First-principles data

Sc5RuCu4 (P4/mmm) / r²SCAN / R at λ = 450 nm 36 % / R at λ = 550 nm 43 % / R at λ = 633 nm 45 % / R at λ = 650 nm 46 %
Ba5Mg4In (P4/mmm) / r²SCAN / R at λ = 450 nm 51 % / R at λ = 550 nm 57 % / R at λ = 633 nm 52 % / R at λ = 650 nm 51 %
Y2AuZn3Ga4 (P-4m2) / r²SCAN / R at λ = 450 nm 56 % / R at λ = 550 nm 56 % / R at λ = 633 nm 58 % / R at λ = 650 nm 59 %
Ba2PdCuP2 (P-6m2) / r²SCAN / R at λ = 450 nm 32 % / R at λ = 550 nm 36 % / R at λ = 633 nm 32 % / R at λ = 650 nm 32 %
PdPt15Zn4 (P4/mmm) / r²SCAN / R at λ = 450 nm 62 % / R at λ = 550 nm 66 % / R at λ = 633 nm 69 % / R at λ = 650 nm 70 %
YZnGa2Al (I-4m2) / r²SCAN / R at λ = 450 nm 58 % / R at λ = 550 nm 56 % / R at λ = 633 nm 56 % / R at λ = 650 nm 57 %
ZrCo2Zn (P4/mmm) / r²SCAN / R at λ = 450 nm 54 % / R at λ = 550 nm 55 % / R at λ = 633 nm 55 % / R at λ = 650 nm 55 %
Mg2AlGe (P21/m) / r²SCAN / R at λ = 450 nm 70 % / R at λ = 550 nm 66 % / R at λ = 633 nm 65 % / R at λ = 650 nm 64 %
Sc3Zr3MnAs2 (P-62m) / r²SCAN / R at λ = 450 nm 45 % / R at λ = 550 nm 50 % / R at λ = 633 nm 51 % / R at λ = 650 nm 52 %
Mg3Ga2 (R-3c) / r²SCAN / R at λ = 450 nm 80 % / R at λ = 550 nm 81 % / R at λ = 633 nm 74 % / R at λ = 650 nm 72 %
La3Pd9PtB2 (P-3m1) / r²SCAN / R at λ = 450 nm 44 % / R at λ = 550 nm 49 % / R at λ = 633 nm 53 % / R at λ = 650 nm 53 %
Ta2Pd9Sn (P4/mmm) / r²SCAN / R at λ = 450 nm 59 % / R at λ = 550 nm 62 % / R at λ = 633 nm 61 % / R at λ = 650 nm 61 %
Zr2PtAu (P21/m) / r²SCAN / R at λ = 450 nm 43 % / R at λ = 550 nm 51 % / R at λ = 633 nm 54 % / R at λ = 650 nm 54 %
Sc2PdGa (P4/mmm) / r²SCAN / R at λ = 450 nm 43 % / R at λ = 550 nm 46 % / R at λ = 633 nm 53 % / R at λ = 650 nm 54 %
Hf3CN2 (Immm) / r²SCAN / R at λ = 450 nm 18 % / R at λ = 550 nm 68 % / R at λ = 633 nm 84 % / R at λ = 650 nm 86 %
Sc4Ru3Ir (I4/mmm) / r²SCAN / R at λ = 450 nm 40 % / R at λ = 550 nm 42 % / R at λ = 633 nm 37 % / R at λ = 650 nm 36 %
Mg5Pd4Ga (P4/mmm) / r²SCAN / R at λ = 450 nm 60 % / R at λ = 550 nm 72 % / R at λ = 633 nm 75 % / R at λ = 650 nm 76 %
Ca3Au2Sb (P-3m1) / r²SCAN / R at λ = 450 nm 46 % / R at λ = 550 nm 51 % / R at λ = 633 nm 54 % / R at λ = 650 nm 55 %
Sr8IrGa2 (C2/m) / r²SCAN / R at λ = 450 nm 48 % / R at λ = 550 nm 50 % / R at λ = 633 nm 52 % / R at λ = 650 nm 52 %
W5Ge3 (I4/mcm) / r²SCAN / R at λ = 450 nm 54 % / R at λ = 550 nm 51 % / R at λ = 633 nm 56 % / R at λ = 650 nm 56 %
Ti2PdCuGa2 (P-6m2) / r²SCAN / R at λ = 450 nm 45 % / R at λ = 550 nm 53 % / R at λ = 633 nm 57 % / R at λ = 650 nm 58 %
ZrAs (Fm-3m) / r²SCAN / R at λ = 450 nm 41 % / R at λ = 550 nm 39 % / R at λ = 633 nm 35 % / R at λ = 650 nm 35 %
BaMg5Cu2 (Immm) / r²SCAN / R at λ = 450 nm 66 % / R at λ = 550 nm 72 % / R at λ = 633 nm 74 % / R at λ = 650 nm 75 %
Ag4Se2S (C2/m) / r²SCAN / R at λ = 450 nm 34 % / R at λ = 550 nm 35 % / R at λ = 633 nm 31 % / R at λ = 650 nm 30 %